Computed values

a-HfO2 (6.7 OH/nm²), reaction C6H6N* + H2O → aniline + OH* at a full inhibitor layer of aniline (bound by aniline + OH* → C6H6N* + H2O; 4.2 per nm²), 1.19 nm² cell, gas at 10 Pa by transition-state theory on optB88-vdW//r2SCAN+rVV10 (remark: r2SCAN+rVV10 missed its lab check on layers' densities and losses; a higher saddle may lie on the way; one patch of a glass that a learned potential made) => activation energy of the reaction from the adsorbed state, from the local Arrhenius slope at 250 °C 0.62 eV, log10(k/s⁻¹) from the adsorbed state at 250 °C 6.4, log10 of the backward rate constant (s⁻¹) at 250 °C 8.5, log10 of the reactive sticking probability at 250 °C -1.7
bare cubic TaN(100), distorted, dicarbonyl(cyclopentadienyl)(ethyl)ruthenium adsorbed, 1.54 nm² cell, gas at 10 Pa by transition-state theory on optB88-vdW//r2SCAN+rVV10 (remark: not checked against measurements; a structure isn't fully relaxed; its electronic state is in doubt; the ideal slab's distortion is peculiar to this cell) => log10 of the equilibrium fractional coverage by the intact molecule at 250 °C, ignoring reactions 0.0
a-SiO2 (4.1 OH/nm²), reaction O-H* + Ru(EtCp)2 → O-Ru(EtCp)* + EtCpH (Ru(EtCp)2 = bis(ethylcyclopentadienyl)ruthenium) at a full inhibitor layer of trimethoxy(phenyl)silane (bound by SiPh(OMe)3 + H* → SiC8H11O2* + CH4O; 2.1 per nm²), less one molecule per cell,, 1.45 nm² cell, gas at 10 Pa by transition-state theory on optB88-vdW//r2SCAN+rVV10 (remark: not checked against measurements; one patch of a glass that a learned potential made; the product can fall back, so it assumes a further step that takes 1 s; the reference layer relaxed to a lower form; the slab has a lower form; with estimated vibrations) => log10 of the net rate per site in s⁻¹ at 250 °C, for this reaction in the absence of competing ones -12.7, log10 of the net rate per site in s⁻¹ at 350 °C, for this reaction in the absence of competing ones -10.1
amorphous WO3 with 4.1 OH per nm² (a model of tungsten's native oxide), carrying the product of MoF6 → MoF5* + F*, reaction MoF5* + H2 → MoHF4* + HF, 1.46 nm² cell, gas at 10 Pa by transition-state theory on ωB97M-V//r2SCAN+rVV10 (remark: not checked against measurements; a higher saddle may lie on the way; an unconfirmed saddle; one patch of a glass that a learned potential made; the precursor's own reaction is doubtful) => activation energy of the reaction from the adsorbed state, from the local Arrhenius slope at 250 °C 1.73 eV, log10(k/s⁻¹) from the adsorbed state at 250 °C -6.1, log10 of the reactive sticking probability at 250 °C -18.9
monoclinic ZrO2(-111), hydroxylated (4.5 bridging OH per nm²), tetrakis(dimethylamido)zirconium adsorbed on a full inhibitor layer of acetylacetone (enol) (bound by Hacac + OH* → C5H7O2* + H2O; 3.0 per nm²), 1.33 nm² cell, gas at 10 Pa by transition-state theory on r2SCAN+rVV10 (remark: not checked against measurements; with estimated vibrations) => log10 of the equilibrium fractional coverage by the intact molecule at 250 °C, ignoring reactions -9.5
Si0.5Ge0.5(100)-(2×1), with one H on each dimer atom, bis(cyclopentadienyl)ruthenium adsorbed, 1.22 nm² cell by transition-state theory on ωB97M-V//r2SCAN+rVV10 (remark: not checked against measurements; one random arrangement of the alloy) => activation energy of non-dissociative desorption at 250 °C (Arrhenius) 0.57 eV, log10 of the rate coefficient for molecular desorption in s⁻¹ at 150 °C 9.4, log10 of the rate coefficient for molecular desorption in s⁻¹ at 250 °C 10.7, log10 of the rate coefficient for molecular desorption in s⁻¹ at 350 °C 11.6, log10 of the rate coefficient for molecular desorption in s⁻¹ at 450 °C 12.2
wurtzite CoO(0001) with 5.7 bridging OH per nm² (a model of cobalt's native oxide), MoO2Cl2 adsorbed on a full inhibitor layer of acetylacetone (enol) (bound by Hacac + OH* → C5H7O2* + H2O; 2.8 per nm²), less one molecule per cell,, 1.40 nm² cell by transition-state theory on optB88-vdW//r2SCAN+rVV10 (remark: not checked against measurements; this method nearly closes the oxide's gap; with estimated vibrations) => activation energy of non-dissociative desorption at 400 °C (Arrhenius) 3.14 eV, log10 of the rate coefficient for molecular desorption in s⁻¹ at 250 °C -12.6, log10 of the rate coefficient for molecular desorption in s⁻¹ at 400 °C -5.8, log10 of the rate coefficient for molecular desorption in s⁻¹ at 550 °C -1.5
bare Mo(110) slab, reaction Mo(MeCp)(CO)2(NO) → O* + C8H7MoNO2* (Mo(MeCp)(CO)2(NO) = dicarbonyl(methylcyclopentadienyl)(nitrosyl)molybdenum) at a full inhibitor layer of aniline (bound by aniline → C6H6N* + ½ H2; 2.6 per nm²), less one molecule per cell,, 1.54 nm² cell by optB88-vdW//r2SCAN+rVV10 (remark: not checked against measurements) => ΔE‡ relative to the separated reactants -5.59 eV, surface reaction barrier starting from the adsorbed state 0.01 eV, increase in TS energy caused by the inhibitor, relative to the uninhibited surface, each at its best site 0.39 eV, ΔE_rxn (separated reactants → adsorbed products) -8.95 eV
bare Ru(0001) slab, imidazole adsorbed, 1.01 nm² cell, gas at 10 Pa by transition-state theory on optB88-vdW//r2SCAN+rVV10 (remark: not checked against measurements) => log10 of the equilibrium fractional coverage by the intact molecule at 250 °C, ignoring reactions -0.1
W(110), with half a layer of O in threefold hollows (2×1), reaction C3H9Si* → CH3* + C2H6Si* at a full inhibitor layer of (dimethylamino)trimethylsilane (bound by SiMe3(NMe2) → SiC3H9* + C2H6N*; 1.2 per nm²), 1.70 nm² cell by transition-state theory on r2SCAN+rVV10 (remark: this method missed its lab check on layers' densities and losses; with estimated vibrations) => Arrhenius parameter Ea for the forward rate constant at 250 °C 1.85 eV, log₁₀(Af/s⁻¹) at 250 °C 12.9, log10 of the forward reaction rate constant in s⁻¹, T = 250 °C -4.9, log₁₀ of the forward reaction rate per surface site (s⁻¹) at 250 °C, back reaction ignored -4.9
a-Ta2O5 (4.7 OH/nm²), reaction O-H* + MoCl5 → O-MoCl4* + HCl at a full inhibitor layer of butanethiol (bound by BuSH + OH* → C4H9S* + H2O; 3.1 per nm²), less one molecule per cell,, 1.27 nm² cell by optB88-vdW//r2SCAN+rVV10 (remark: not checked against measurements; from a constrained structure, not a true saddle; one patch of a glass that a learned potential made; the products lie above the transition state; the slab has a lower form) => ΔE‡ relative to the separated reactants -0.59 eV, increase in TS energy caused by the inhibitor, relative to the uninhibited surface, each at its best site 1.52 eV
model native oxide of Mo: a-MoO3, 4.1 OH nm⁻², reaction [C2H5O]* + HfCl4 → Cl* + [C2H5O]HfCl3 at a full inhibitor layer of ethanol (bound by EtOH + OH* → C2H5O* + H2O; 3.4 per nm²), 1.46 nm² cell by optB88-vdW//r2SCAN+rVV10 (remark: not checked against measurements; one patch of a glass that a learned potential made) => ΔE_rxn (separated reactants → adsorbed products) -1.01 eV, reaction energy between isolated reactants and isolated products 0.13 eV
bare Ta(110), HfCl4 adsorbed on a full inhibitor layer of aniline (bound by aniline → C6H6N* + ½ H2; 2.4 per nm²), 1.23 nm² cell by r2SCAN+rVV10 (remark: not checked against measurements) => energy of molecular adsorption, with negative values meaning bound -1.00 eV
clean (100)-oriented TiN surface, reaction MoCl5 → MoCl4* + Cl* at a full inhibitor layer of diethyl disulfide (bound by Et2S2 → 2 C2H5S*; 2.8 per nm²), 1.78 nm² cell by rev-vdW-DF2//r2SCAN+rVV10 (remark: not checked against measurements; other bonds change too) => ΔE_rxn (separated reactants → adsorbed products) -1.37 eV
hydroxyl-covered hexagonal La2O3(0001) (OH coverage 10.0 nm⁻²), reaction O-H* + Ru(EtCp)2 → O-Ru(EtCp)* + EtCpH (Ru(EtCp)2 = bis(ethylcyclopentadienyl)ruthenium) at a full inhibitor layer of butanethiol (bound by BuSH + OH* → C4H9S* + H2O; 5.8 per nm²), 1.20 nm² cell, gas at 10 Pa by transition-state theory on HSE06-D3(BJ)//r2SCAN+rVV10 (remark: not checked against measurements; crowded by its periodic images; from a constrained structure, not a true saddle; the final products' energy is unknown; the slab has a lower form; the surface has many forms, and lower ones may exist; with estimated vibrations) => log10 of the net rate per site in s⁻¹ at 150 °C, for this reaction in the absence of competing ones -145.7, log10 of the net rate per site in s⁻¹ at 250 °C, for this reaction in the absence of competing ones -118.2, log10 of the net rate per site in s⁻¹ at 350 °C, for this reaction in the absence of competing ones -99.5
Si(100)-(2×1), with one H on each dimer atom, carrying the product of Ru(dmbd)(CO)3 → Ru(dmbd)(CO)2* + CO, reaction Ru(dmbd)(CO)2* + H2 → Ru(dmbd)(CO)(H2)* + CO, 1.18 nm² cell by optB88-vdW//r2SCAN+rVV10 (remark: not checked against measurements; other bonds change too) => surface reaction barrier starting from the adsorbed state 1.80 eV, ΔE‡ relative to the separated reactants 1.70 eV, ΔE_rxn (separated reactants → adsorbed products) 1.62 eV, reaction energy between isolated reactants and isolated products 1.92 eV, E_des of the gaseous product 0.30 eV
bare Cu(111), reaction Ru(tmm)(CO)3 → Ru(tmm)(CO)2* + CO* (Ru(tmm)(CO)3 = tricarbonyl(trimethylenemethane)ruthenium) at a full inhibitor layer of 1-hexene (bound by BuCHCH2 → C6H11* + ½ H2; 2.7 per nm²), less one molecule per cell,, 1.48 nm² cell by rev-vdW-DF2//r2SCAN+rVV10 (remark: not checked against measurements; the inhibitors move aside, over an unknown barrier) => ΔE_rxn (separated reactants → adsorbed products) -1.08 eV
H-terminated 4H-SiC(0001) (one H per surface Si atom), reaction Si-H* + Hf(MeCp)2Me(OMe) → Si-Me* + HfH(MeCp)2(OMe) (Hf(MeCp)2Me(OMe) = methoxo(methyl)bis(methylcyclopentadienyl)hafnium), 0.98 nm² cell, gas at 10 Pa by transition-state theory on rev-vdW-DF2//r2SCAN+rVV10 (remark: this method missed its lab check on sticking probabilities; a lower path may exist; on the hexagonally stacked one of this polytype's two terraces; with estimated vibrations) => log10(k/s⁻¹) from the adsorbed state at 250 °C -14.3
β-Si3N4(0001) with 6.0 OH and 6.0 NH per nm², carrying the product of O-H* + RuCpEt(CO)2 → O-Ru(C5H5)(CO)2* + C2H6, H2 adsorbed, 1.50 nm² cell by transition-state theory on rev-vdW-DF2//r2SCAN+rVV10 (remark: not checked against measurements; the slab has a lower form) => log10 of the rate coefficient for molecular desorption in s⁻¹ at 250 °C 13.0, log10 of the rate coefficient for molecular desorption in s⁻¹ at 350 °C 12.9, log10 of the rate coefficient for molecular desorption in s⁻¹ at 450 °C 12.9